DFT results

In dangling-bond defect (two In–P back bonds, one In–O) in the interfacial region of Al2O3 on In-terminated InP(001), 0.3 Å into the InP from interface 2, the lower cation-terminated (001) face of InP against Al2O3 | HSE06 (remark: one site in one model; one charge is only metastable; this method failed its lab check on Si and SiC; includes rebonding) | defect level above the InP VBM for a change of charge from -1 to 0 with atoms frozen in the initial-state geometry: 0.39 eV | Franck-Condon relaxation energy in charge state 0 after the vertical transition from -1: 1.17 eV | ΔQ (0/-1): 19.6 amu^½ Å